Formula	System	Functional	Remark	Result
α-cristobalite SiO2(101) surface with 4.9 Si-H groups per nm²	reaction Si-H* + aniline → Si-NHPh* + H2, surface cell area 1.63 nm²	r2SCAN+rVV10	-	qB(reacting Si, TS) from Bader charge analysis 3.29 e; qB(reacting N, TS) from Bader charge analysis -1.43 e
amorphous Si3N4 with 4.3 NH2 and 4.3 NH per nm²	reaction [C6H4N3]* + HfCl4 → Cl* + [C6H4N3]HfCl3 at a full inhibitor layer of benzotriazole (bound by benzotriazole + NH2* → C6H4N3* + NH3; 3.4 per nm²), less one molecule per cell,, 1.16 nm² cell	r2SCAN+rVV10	an unconfirmed saddle; one patch of a glass that a learned potential made; the slab has a lower form	qB(reacting Si, TS) from Bader charge analysis 3.08 e; qB(reacting N, TS) from Bader charge analysis -0.17 e; qB(reacting Hf, TS) from Bader charge analysis 2.50 e; qB(reacting Cl, TS) from Bader charge analysis -0.73 e